Hf3GeSn2 (P3m1); PBEsol; density of states within about 0.4 eV of the Fermi level 0.925 states/eV per atom
CsTlSe (P4/nmm); SCAN (remark: doubtful); mean electron mass 0.50 electron masses
Rh8Au (I4/mmm), -3% biaxial strain in the (001) plane; PBEsol; volume 13.6 Å³ per atom
Cd2NiO3 (P-3m1), spins tetrahedral; LDA; net moment 0.00 μB per atom